Calculations on substitutional N at the O site in low-density amorphous InGaZnO4 (ρ = 5.53 g/cm³) (site-averaged value) with HISS (remark: a learned potential made the glass; not checked against measurements, and a related check on crystals missed; a single hole may be bound too weakly) yield an effective correlation energy U of 0.25 eV.

With HSE, we obtain for the C interstitial at SiO2/4H-SiC interfaces on the two polar faces (0.7 Å into the 4H-SiC from interface 2, the C face, (000-1), of 4H-SiC against SiO2, bonded to 1 C + 3 Si at charge +2, bonded to 1 C + 1 H + 2 Si at charge -2) (remark: one site in one model; this method missed its lab check) an effective correlation energy U_eff at charge state +1 of 0.65 eV.